Calculated properties

rhombohedral LaSbSrTe (R3m), Sb-on-Te antisite, growth conditions giving the lowest defect formation energy by r2SCAN+rVV10 with HSE06 band edges -> defect formation energy of the 0 charge state for E_F at the valence band edge 0.40 eV, defect formation energy of the -1 charge state for E_F at the valence band edge 0.42 eV